Calculations on the nitrogen–gallium complex (NAs–GaAs) in zinc blende AsGa (charge +1, spin 1/2, about C1 symmetry, nucleus: As with 4 Ga at 2.44 to 2.54 Å, 3.83 Å from the atom with the most spin) with r2SCAN on HSE06 geometries (remark: the isotropic part lacks core polarization; in a test radical the isotropic part was over 25% off the all-electron value) yield a Fermi contact hyperfine constant of ⁷⁵As of 53.5 MHz and a ⁷⁵As anisotropic HFCC (A∥ − A_iso)/2 of 20.6 MHz.